First-principles data

We ran r2SCAN+rVV10 on Ga2Nb2Ta in P4/mbm and found that its net moment is 0.00 μB per atom.